Simulation summary

rVV10 predicts that Se<sub>6</sub>TiVZr in No. 8 has a magnetization M of 0.1 μ_B/atom.